DFT results

Within r2SCAN + T-matrix and Boltzmann transport, Fe on Si's site in 4H-SiC (P63mc) (4H polytype, hexagonal (h) Si site, neutral, 1e20 defects/cm³, averaged over directions) (remark: this method missed its lab check) is found to have a reduction of the lattice thermal conductivity at 300 K of 42 % and an added thermal resistivity at 300 K of 1.7 m K/kW.